crystal & symmetry & system & functional & remark & result \\
\hline
Co deposition on an Co(0001) substrate by thermal ALD with sequential exposures to CoH(PF$_{3}$)$_{4}$ and then N$_{2}$O & - & doses: 10 Pa for 2 s then 100 Pa for 10 s, with 5 s purges & a mean-field microkinetic model on RPBE//rev-vdW-DF2 (worse than guessing on published processes) & this model missed its lab check; no growth of Co; that may be false, as this functional puts deposition too far uphill & net Co gain per ALD cycle at a substrate temperature of 100 °C 0.00 atoms/nm²; net Co gain per ALD cycle at a substrate temperature of 200 °C 0.00 atoms/nm²; net Co gain per ALD cycle at a substrate temperature of 300 °C 0.00 atoms/nm²; net Co gain per ALD cycle at a substrate temperature of 400 °C 0.00 atoms/nm² \\
pristine (100) face of ZrN & - & ordered monolayer of the phosphonic acid C6H7O3P (R-PO(OH)2 → RPO3H* + ½ H2, R = phenyl), 3.82 molecules per nm², 2 per cell & optB88-vdW on rev-vdW-DF2 geometries & not checked against measurements & ΔE$_{rxn}$ per molecule (vs uncoated surface + gas, negative if favourable) -4.53 eV \\
molybdenum monocarbide (MoC) & P-6m2 & palladium interstitial & optB86b-vdW on r2SCAN geometries & not checked against measurements; it pushes an atom of C off its site & Pd defect formation energy (reference: elemental bulk Pd) 9.33 eV \\
an extra O atom in amorphous Mo36Si18N46 & - & in one cell, at the highest saddle of the easiest endless path, with nearby atoms Si 1.77, Mo 2.04, Mo 2.14, Mo 2.37, Mo 2.51, Mo 2.61 Å away, without zero-point energy & RPBE on rescaled r2SCAN geometries & not checked against measurements; a most stable site has a host atom moved to another place, and a lower one may have been missed; for H in metallic glasses such barriers are mostly above the measured ones; a learned potential made the glass & diffusion barrier 3.19 eV \\
(-111)-oriented monoclinic HfO$_{2}$ after surface hydroxylation (2.3 × 10¹⁴ terminal and 2.3 × 10¹⁴ bridging OH groups/cm²) & - & C atom (in C10H10ClHf; bonded to H, 2 C and Hf; one of 10 alike) of the adsorbed product of the step O-H* + HfCp2Cl2 → O-Hf(C5H5)2Cl* + HCl, coverage 0.76 per nm² & r2SCAN ΔSCF on r2SCAN+rVV10 geometries & not checked against measurements; the product may have lower forms & initial-state part of the C 1s shift (relative to C bonded to H, 2 C and Hf in gaseous HfCp2Cl2) 0.26 eV \\
gaseous Sb(NCO)3⁻ & - & doublet, anion of: tris(isocyanato)antimony & ωB97X-D3(BJ) & - & Sb Hirshfeld charge 0.43 e; least positive Hirshfeld charge on one isocyanato ligand -0.55 e; most positive Hirshfeld charge on one isocyanato ligand -0.35 e; Hirshfeld spin population on the Sb atom 0.80; lowest Hirshfeld spin population on one isocyanato ligand 0.06; highest Hirshfeld spin population on one isocyanato ligand 0.08 \\
am-InGaZnO$_{4}$ & - & O atom (bonded to 3 Ga; 2.48 Å from the defect) at an O vacancy holding one H (charge -1; as H on metal; the missing O was bonded to 1 In, 2 Ga and 1 Zn; nearest metals Ga at 1.5 Å, Zn at 1.7 Å, In at 2.4 Å, Ga at 2.5 Å and Ga at 2.9 Å) & LAK on r2SCAN geometries & such values missed their lab check; a learned potential made the glass; it may ionize in a larger cell; metals trap two of the electrons, and in HSE06 such forms are almost never as stable as charge +1 & NQCC C_Q for ¹⁷O 4.90 MHz \\
beta-Ga2O3 & C2/m & F on O's site next to Zn on Ga's site, charge 0, on the O site with 3 Ga at 1.84 to 1.94 Å and the Ga site with 4 O at 1.84 to 1.87 Å, atom: O with 2 Ga at 1.81 to 1.88 Å and 1 Zn at 1.87 Å, 1.9 Å from the defect & HSE06 ΔSCF on r2SCAN geometries & such values missed their lab check & O 1s BE shift referenced to the same crystallographic site in the pristine host -0.57 eV; O 1s core-level binding energy shift relative to the average over O sites in the perfect crystal -0.44 eV \\